Simulation summary

| Formula | Method | Total energy change from the initial state [eV] |
|---|---|---|
| HfO2: the (−111) surface of monoclinic HfO2 with 2 F and 2 H added, and 1 O removed, structure b4f2ca | PBEsol | -2.34 |
| Si: silicon with 1 B, 1 P and 1 H added, and 1 Si removed, in charge state +1, structure 16a048 | PBEsol | -0.69 |
| GaN: the GaN(10−10) surface with 2 N and 4 H added, structure 5b8f96 | PBEsol | -1.01 |